Calculated properties

| formula | space group | system | functional | remark | result |
|---|---|---|---|---|---|
| Mn₄CoPtNi₄ | P4/m | - | HSE06 | not the ground state | electronic density of states near the Fermi level (within about 0.2 eV) 0.387 states/eV per atom; spin polarisation of the electronic states near the Fermi level -38.11 %; maximum local spin moment 3.897 Bohr magnetons |
| Tilden's reagent | Pnma | at 4 GPa | rVV10 | - | computed band gap Eg 1.39 eV |